Simulation summary

r2SCAN predicts that a (101)-oriented surface of orthorhombic dilithium cuprate (Li2CuO2) (Immm) has a specific surface energy of 1.1 J/m2.

r2SCAN gives a (0001)-oriented surface of hexagonal Sc3P2Te (P63/mmc) a specific surface energy of 1.0 J/m2.

r2SCAN predicts that the (132) surface of Y5HfIr6 (Cmmm) has a specific surface energy of 1.5 J/m2.

r2SCAN gives a (22-1)-oriented surface of monoclinic intermetallic Mn2Fe3 (C2/c) (remark: perhaps lowered by a distortion) a specific surface energy of 1.8 J/m2.